First-principles data

With SCAN, we obtain for tetragonal PbFBr (space group #129) a mean electron effective mass of 0.46 m_e.

Calculations on trigonal ZnCdSSe (space group #156) with PBE yield a mean electron effective mass of 0.10 m_e.

With r2SCAN, we obtain for trigonal In2YLaO6 (space group #156) (at 9 GPa) a mean electron effective mass of 0.36 m_e.

With r2SCAN, we obtain for rhombohedral Al5P3Sb2 (space group #160) a mean electron effective mass of 0.36 m_e.

With rev-vdW-DF2, we obtain for trigonal W4S3Se5 (space group #156) (+1.5% uniaxial strain along [0001]) (remark: doubtful) a mean electron effective mass of 0.44 m_e.

With LDA, we obtain for LaAlSc2O6 (space group P-3m1) (remark: doubtful) a mean electron effective mass of 0.89 m_e.

Calculations on a two-dimensional structure of MoSe2 with WC yield a mean electron effective mass of 0.53 m_e.

With LDA, we obtain for monoclinic Pb6SSe2Te3 (space group #12) (remark: doubtful) a mean electron effective mass of 0.11 m_e.